(0 0 1) monoclinic GdK3Br6 surface [C2] by r2SCAN+rVV10 → γ_surf 0.2 J/m^2